{"compound": "otherwise H-covered Si(001)-(2×1) with SB steps (nonrebonded)", "system": "reaction Si3H8(g) → Si2H5* + SiH3* (dissociative adsorption) at two neighbouring atoms of a step's edge (bare Si and bare Si), 4.73 nm² simulation cell", "method": "transition-state theory on r²SCAN+rVV10", "remark": "this method missed its lab check on barriers; a spin crossing wasn't calculated", "log10 of the rate coefficient in s⁻¹ for crossing the barrier out of the adsorbed state at 800 °C": 9.2, "log10 of the rate coefficient in s⁻¹ for crossing the barrier out of the adsorbed state at 1000 °C": 9.6}
{"compound": "Re(0001) with 3.8 Cl per nm² on its terrace", "system": "etch step *ReCl4 + *Cl → ReCl5(g) (the Re is an adatom, and takes Cl from the terrace), 1.05 nm² cell", "method": "transition-state theory on rev-vdW-DF2//r²SCAN+rVV10", "remark": "not checked against measurements; a higher saddle may lie on the way; the products lie above the transition state", "log10(k [s⁻¹]) of the activated step at 25 °C": 2.4, "log10(k [s⁻¹]) of the activated step at 250 °C": 6.8, "log10(k [s⁻¹]) of the activated step at 600 °C": 9.1}
{"compound": "β-Si3N4(0001) surface with 6.0 NH2/nm² and 6.0 NH/nm²", "system": "reaction N-SiH3* + NH3 + NH3 → N-SiH2(NH2)* + H2 + NH3 (co-reactant's ligand exchange; following N-H* + SiH3(NiPr2) → N-SiH3* + HNiPr2; the grafted Si is bonded to one NH of the surface), 1.50 nm² simulation cell", "method": "transition-state theory on r²SCAN+rVV10", "remark": "this method missed its lab check on barriers", "log10 of the rate coefficient in s⁻¹ for crossing the barrier out of the adsorbed state at 100 °C": -4.3, "log10 of the rate coefficient in s⁻¹ for crossing the barrier out of the adsorbed state at 200 °C": -1.6, "log10 of the rate coefficient in s⁻¹ for crossing the barrier out of the adsorbed state at 300 °C": 0.2, "log10 of the rate coefficient in s⁻¹ for crossing the barrier out of the adsorbed state at 400 °C": 1.4}
{"compound": "α-cristobalite SiO2(101) with 4.9 single silanols per nm²", "system": "etch step (*NH)SiF3 + HF(g) + H2O(g) → *NH2 + H2O(g) + SiF4(g) (HF breaking the last Si-N back bond, with H2O as the proton's relay), 1.63 nm² cell", "method": "transition-state theory on HSE06-D3(BJ)//r²SCAN+rVV10 with a ωB97M-V cluster correction", "remark": "r2SCAN+rVV10 missed its lab check on barriers; a lower path may exist", "common logarithm of the rate coefficient in s⁻¹ for crossing the barrier from the adsorbed state at 25 °C": -4.0, "common logarithm of the rate coefficient in s⁻¹ for crossing the barrier from the adsorbed state at 250 °C": 2.3, "common logarithm of the rate coefficient in s⁻¹ for crossing the barrier from the adsorbed state at 600 °C": 5.6}
{"compound": "otherwise adsorbate-free Si(001)-(2×1) slab containing rebonded SB steps", "system": "reaction H* + H* → H2(g) (recombinative desorption) at two neighbouring rebonded atoms at a step's foot (Si-H and Ge-H), 4.73 nm² simulation cell", "method": "transition-state theory on rev-vdW-DF2//r²SCAN+rVV10", "remark": "r2SCAN+rVV10 missed its lab check on barriers; a structure isn't fully relaxed; the steps were kept buckled, though a level form with spins is lower in some methods", "common logarithm of the reaction rate constant over the barrier (s⁻¹) at T = 400 °C": 2.0, "common logarithm of the reaction rate constant over the barrier (s⁻¹) at T = 600 °C": 4.6, "common logarithm of the reaction rate constant over the barrier (s⁻¹) at T = 800 °C": 6.3, "common logarithm of the reaction rate constant over the barrier (s⁻¹) at T = 1000 °C": 7.4}
{"compound": "otherwise adsorbate-free Ge(001)-(2×1)", "system": "reaction SiH2Cl* → SiHCl* + H* (decomposition of an adsorbed fragment; the group's H moves to a surface Ge atom that is bonded to its site, and its Si atom bonds to a surface Ge atom that is bonded to its site) at neighbouring atoms of two dimers in one row (Ge-SiH2Cl and Ge-Cl), 2.56 nm² simulation cell", "method": "transition-state theory on rev-vdW-DF2//r²SCAN+rVV10", "remark": "r2SCAN+rVV10 missed its lab check on barriers; a state with two lone dangling bonds may have a lower, spin-polarized form", "log₁₀ of the first-order rate constant for crossing the barrier from the start of the path, in s⁻¹, at 300 °C": 6.4, "log₁₀ of the first-order rate constant for crossing the barrier from the start of the path, in s⁻¹, at 400 °C": 7.3, "log₁₀ of the first-order rate constant for crossing the barrier from the start of the path, in s⁻¹, at 500 °C": 8.0}
{"compound": "H-passivated Ge(001) (2×1) in which the first atom's dimer partner is one Sb atom", "system": "reaction H* + H* → H2(g) (recombinative desorption) at neighbouring atoms of two dimers in one row (Ge-H and Ge-H), no Sb–H bond, A = 2.56 nm²", "method": "transition-state theory on HSE06-D3(BJ)//r²SCAN+rVV10", "remark": "r2SCAN+rVV10 missed its lab check on barriers", "common logarithm of the reaction rate constant over the barrier (s⁻¹) at T = 300 °C": -1.5, "common logarithm of the reaction rate constant over the barrier (s⁻¹) at T = 400 °C": 0.7, "common logarithm of the reaction rate constant over the barrier (s⁻¹) at T = 500 °C": 2.3}